Q: What does r2SCAN+rVV10 give for the (001) surface of ordered Sr3BiAs0.5P0.5 [P2_1/c] (terminated by half a layer of Sr2Bi2 over 2 Sr)?
A: The theoretical surface gap is 0.35 eV.

Q: What does r²SCAN give for the (001) surface of α-Sr2P2O7 (terminated by O (out of 3 O) over P, O, 2 O (out of 3 O) and Sr)?
A: The theoretical surface gap is 3.26 eV.

Task: estimate the r²SCAN result for the (101) surface of AgSrSF [P4/nmm] (terminated by S over AgF).
Answer: theoretical surface gap 1.05 eV

Task: estimate the r2SCAN+U result for the (001) surface of PbCrO4B [Pnma] (terminated by Pb over B, 2 O and O).
Answer: theoretical surface gap 2.46 eV

Q: What does r²SCAN give for the (100) surface of dittmarite-type KMgPO4·H2O (terminated by O over H)?
A: The theoretical surface gap is 5.00 eV.

Q: What does r2SCAN+rVV10 give for the (0001) surface of SnSe2 [R-3m] (terminated by Se over Sn)?
A: The theoretical surface gap is 0.55 eV.

Q: What does r2SCAN+rVV10 give for the (110) surface of BiAgK2 [Cmcm] (terminated by K over Bi)?
A: The theoretical surface gap is 1.11 eV.

Task: estimate the r²SCAN result for the (010) surface of ZrTi2O6 [Cm] (ending in ZrTi2O6 over ZrTi2O6).
Answer: theoretical surface gap 3.44 eV

Task: estimate the r2SCAN+U+rVV10 result for the (001) surface of In2Cr3F8 [P-1] (ending in In over F).
Answer: theoretical surface gap 1.67 eV

Q: What does r²SCAN give for the (0001) surface of LiBiF6 [R-3] (ending in half a plane of Li over 3 F)?
A: The theoretical surface gap is 3.39 eV.

Task: estimate the r2SCAN+rVV10 result for the (001) surface of AlBa3As3 [Cmce] (terminated by Ba over 2 Ba).
Answer: theoretical surface gap 0.90 eV

Q: What does r2SCAN+U give for the (010) surface of AlWO4 [Cmmm] (ending in O over AlWO2)?
A: The theoretical surface gap is 1.08 eV.

Task: estimate the r²SCAN result for the (010) surface of beta-CuB4O7 (terminated by O over 2 B (out of B2O4), Cu, 4 O (out of B2O4) and 2 O).
Answer: theoretical surface gap 0.64 eV

Task: estimate the r²SCAN result for the (110) surface of NbCa6O8 [Fm-3m] (terminated by half a layer of Ca over 2 O).
Answer: theoretical surface gap 0.00 eV

Q: What does r²SCAN give for the (001) surface of KPrS2O8 [P-1] (terminated by O over SO and O) (remark: 4f levels left out)?
A: The theoretical surface gap is 5.60 eV.

Task: estimate the r²SCAN result for the (011) surface of CuErSrS3 [Cmcm] (terminated by Cu over S) (remark: 4f levels left out).
Answer: theoretical surface gap 0.89 eV

Q: What does r2SCAN+rVV10 give for the (11-1) surface of Bi4Sb2S9 [C2/c] (terminated by half a layer of Bi2S2 over S)?
A: The theoretical surface gap is 1.49 eV.

Task: estimate the r²SCAN result for the (110) surface of double perovskite NbScBa2O6 (terminated by half a layer of O over half a layer of O and Ba2ScNbO2).
Answer: theoretical surface gap 2.99 eV

Task: estimate the r²SCAN result for the (210) surface of SnB4S7 [Pmn21] (ending in S over BS and S).
Answer: theoretical surface gap 1.86 eV

Task: estimate the r²SCAN result for the (101) surface of Al4BaSb2O12 [I4/m] (terminated by Al over 2 O).
Answer: theoretical surface gap 3.19 eV

Q: What does r2SCAN+U give for the (100) surface of Co4B6O13 [I-43m] (ending in half a plane of B over 2 Co)?
A: The theoretical surface gap is 2.69 eV.

Q: What does r2SCAN+U give for the (010) surface of V2ScO6 [Cm] (terminated by V2ScO6 over V2ScO6)?
A: The theoretical surface gap is 0.99 eV.

Q: What does r2SCAN+U+rVV10 give for the (10-1) surface of Ti2CsCl7 [P2_1/m] (terminated by Cl over 2 Cl)?
A: The theoretical surface gap is 1.79 eV.

Q: What does r²SCAN give for the (10-10) surface of Y2O2(CN2) [P-3m1] (ending in half a plane of CN2 over YO)?
A: The theoretical surface gap is 3.24 eV.